According to r²SCAN+rVV10, inverse perovskite Sr₃SnO has a per-axis rms displacement of Sr atoms from equilibrium at 298 K of 0.107 angstrom, a per-axis rms displacement of Sn atoms from equilibrium at 298 K of 0.095 angstrom and a per-axis rms displacement of O atoms from equilibrium at 298 K of 0.090 angstrom.
At the r²SCAN level, η2-CuAl in C2/m shows a per-axis rms displacement of Cu atoms from equilibrium at 298 K of 0.078 angstrom and a per-axis rms displacement of Al atoms from equilibrium at 298 K of 0.084 angstrom.
According to r²SCAN, MgSb₂O₄ in P4₂/mbc has a per-axis rms displacement of Mg atoms from equilibrium at 298 K of 0.090 angstrom, a per-axis rms displacement of Sb atoms from equilibrium at 298 K of 0.094 angstrom and a per-axis rms displacement of O atoms from equilibrium at 298 K of 0.108 angstrom.
According to r²SCAN, SrGeSeO₆ in P312 has a per-axis rms displacement of Sr atoms from equilibrium at 298 K of 0.083 angstrom, a per-axis rms displacement of Ge atoms from equilibrium at 298 K of 0.064 angstrom, a per-axis rms displacement of Se atoms from equilibrium at 298 K of 0.060 angstrom and a per-axis rms displacement of O atoms from equilibrium at 298 K of 0.080 angstrom.
At the r²SCAN level, NbNiIn in F4̄3m shows a per-axis rms displacement of Nb atoms from equilibrium at 298 K of 0.063 angstrom, a per-axis rms displacement of Ni atoms from equilibrium at 298 K of 0.067 angstrom and a per-axis rms displacement of In atoms from equilibrium at 298 K of 0.068 angstrom.
At the r²SCAN+rVV10 level, Cu₄HfTe₄ in I4̄2m shows a per-axis rms displacement of Cu atoms from equilibrium at 298 K of 0.118 angstrom, a per-axis rms displacement of Hf atoms from equilibrium at 298 K of 0.080 angstrom and a per-axis rms displacement of Te atoms from equilibrium at 298 K of 0.099 angstrom.
According to r²SCAN, CaAgScF₆ in P4₂nm has a per-axis rms displacement of Ag atoms from equilibrium at 298 K of 0.153 angstrom, a per-axis rms displacement of Ca atoms from equilibrium at 298 K of 0.115 angstrom, a per-axis rms displacement of Sc atoms from equilibrium at 298 K of 0.105 angstrom and a per-axis rms displacement of F atoms from equilibrium at 298 K of 0.160 angstrom.
According to r²SCAN+U, CoTi₄(PO₄)₆ in R3̄ has a per-axis rms displacement of Co atoms from equilibrium at 298 K of 0.088 angstrom, a per-axis rms displacement of Ti atoms from equilibrium at 298 K of 0.067 angstrom, a per-axis rms displacement of P atoms from equilibrium at 298 K of 0.068 angstrom and a per-axis rms displacement of O atoms from equilibrium at 298 K of 0.099 angstrom.
According to r²SCAN+rVV10, Tl₄CdI₆ in P4/mnc has a per-axis rms displacement of Tl atoms from equilibrium at 298 K of 0.193 angstrom, a per-axis rms displacement of Cd atoms from equilibrium at 298 K of 0.170 angstrom and a per-axis rms displacement of I atoms from equilibrium at 298 K of 0.147 angstrom.
At the r²SCAN level, MgZr(BO₃)₂ in R3̄ shows a per-axis rms displacement of Mg atoms from equilibrium at 298 K of 0.074 angstrom, a per-axis rms displacement of Zr atoms from equilibrium at 298 K of 0.064 angstrom, a per-axis rms displacement of B atoms from equilibrium at 298 K of 0.069 angstrom and a per-axis rms displacement of O atoms from equilibrium at 298 K of 0.076 angstrom.
At the r²SCAN+U level, CaTi₂O₄ in Cmcm shows a per-axis rms displacement of Ca atoms from equilibrium at 298 K of 0.072 angstrom, a per-axis rms displacement of Ti atoms from equilibrium at 298 K of 0.060 angstrom and a per-axis rms displacement of O atoms from equilibrium at 298 K of 0.071 angstrom.
At the r²SCAN level, Mn₃Ni₂₀P₆ in Fm3̄m shows a per-axis rms displacement of Mn atoms from equilibrium at 298 K of 0.086 angstrom, a per-axis rms displacement of Ni atoms from equilibrium at 298 K of 0.083 angstrom and a per-axis rms displacement of P atoms from equilibrium at 298 K of 0.066 angstrom.